{"formula": "wurtzite-stannite CdCu₂SiS₄", "xc": "r²SCAN", "remark": "without LO-TO splitting", "highest-frequency Γ mode without LO–TO splitting [1/cm]": 518}
{"formula": "tetragonal K₂MoF₅", "sg": "P4/mmm", "xc": "HSE06", "remark": "not the ground state; doubtful: two programs disagree under PBEsol; without LO-TO splitting", "highest-frequency Γ mode without LO–TO splitting [1/cm]": 566}
{"formula": "ScNaTe2", "sg": "P-421m", "xc": "PBEsol", "remark": "without LO-TO splitting", "highest-frequency Γ mode without LO–TO splitting [1/cm]": 259}
{"formula": "monoclinic NaGaAs", "sg": "C2/m", "xc": "PBEsol+D3", "remark": "without LO-TO splitting", "highest-frequency Γ mode without LO–TO splitting [1/cm]": 274}